Computed values

| compound | symmetry | system | functional | result |
|---|---|---|---|---|
| Ba4TiN4 | P-1 | V_Ba, chemical potentials from equilibrium with the compound's decomposition products, position 2i, (x, y, z) = (0.25, 0.73, 0.46) | r2SCAN with HSE06 band edges | formation energy at the VBM for charge state +1 2.50 eV; formation energy at the VBM for charge state -2 2.84 eV |
| θ-Al2O3 | C2/m | Hf_Al–Mg_Al pair | HSE06 | Eb ((Hf_Al–Mg_Al) (q = +1) formed from Hf_Al (q = +1) + Mg_Al (q = 0), energy released on pairing) 0.25 eV; Eb ((Hf_Al–Mg_Al) (q = 0) formed from Hf_Al (q = +1) + Mg_Al (q = -1), energy released on pairing) 0.68 eV; Eb ((Hf_Al–Mg_Al) (q = -1) formed from Hf_Al (q = 0) + Mg_Al (q = -1), energy released on pairing) 0.18 eV; Eb ((Hf_Al–Mg_Al) (q = -2) formed from Hf_Al (q = -1) + Mg_Al (q = -1), energy released on pairing) -0.17 eV |